According to r²SCAN+rVV10, Mg/Mo co-doped tetragonal ZrO2 (P42/nmc) with 6.25% Mg and 6.25% Mo on the cation sites (zero external stress, random alloy modelled by one Zr28Mg2Mo2O64 SQS) (remark: the tetragonal cell is distorted, and is tetragonal only on average) has an effective coordination number of Mg of 5.4, a mean bond length of Mg of 2.120 Å, an effective coordination number of Zr of 6.6, a mean bond length of Zr of 2.147 Å, an effective coordination number of Mo of 4.1 and a mean bond length of Mo of 1.813 Å. According to r²SCAN+rVV10, monoclinic (P21/c) Hf0.5Zr0.5O2 with Mg on 6.25% of the cation sites and W on 6.25% of the cation sites (stress-free, one quasi-random Hf14Zr14Mg2W2O64 cell) has an effective coordination number of Mg of 5.6, a mean bond length of Mg of 2.109 Å, an effective coordination number of Hf of 6.6, a mean bond length of Hf of 2.123 Å, an effective coordination number of Zr of 6.6 and a mean bond length of Zr of 2.134 Å.